First-principles data

crystal, method, length of the first reactant's tungsten–chlorine bond undergoing reaction [Å], Mayer bond order of the reacting W-Cl bond in the first reactant, q_Hirshfeld(W) in the first reactant [e]
abstraction WCl₅(g) + SiH₃(g) → WCl₄(g) + SiH₃Cl(g), ωB97X-D3(BJ), 2.30, 1.10, 0.51